DFT results

[sX-LDA] hexagonal lanthanum oxide, [1-100], [0001] shear strain component = +5.4%: calculated minimum direct band gap = 5.094 eV [measured: La2O3 (C-form, Ia-3): optical gap 5.6 eV (film, onset of strong absorption, UV absorption edge)]